119Sn Mössbauer spectroscopy of Sn2Sc6CO [Fm-3m, #225] was studied in DFT-r2SCAN, where its isomer shift against CaSnO3 or SnO2 (Sn) equals 1.57 mm/s and its quadrupole splitting (Sn) equals 0.00 mm/s. CaS (calcium sulfide) [P63/mmc, #194] was studied in DFT-r2SCAN, where its hole mass (in the ab plane) equals 0.73 m_e and its hole mass (along c) equals 1.0 m_e.